When one Cl atom on free-standing monolayer 1H-WS$_2$ with two S vacancies, one in each face and as close as they can be (landing-site geometry) is calculated with rev-vdW-DF2 on r2SCAN+rVV10 geometries, the total spin moment M$_s$ is 1 μB.